First-principles data

According to SCAN, PtCoO2 [R-3m] (remark: doubtful: it includes the strain energy of another functional's geometry) has an energy of formation of -1.23 eV per atom.

At the DFT-r2SCAN level, ThIn4C4 [I4/m] shows an elastic constant C13 of 52.63 GPa, an elastic constant C33 of 301.0 GPa, an elastic constant C44 of 32.03 GPa, a Poisson's ratio (Hill average) of 0.323, a longitudinal speed of sound in a polycrystal of 4.821 km/s and a transverse speed of sound in a polycrystal of 2.465 km/s.